DFT results

HSE12 predicts that Pb2TiRuO6 (space group Pm) (remark: doubtful: it includes the strain energy of another functional's geometry) has an enthalpy of mixing ΔH<sub>mix</sub> from the P21/m end members PbRuO<sub>3</sub> and PbTiO<sub>3</sub> of 33.92 meV atom⁻¹.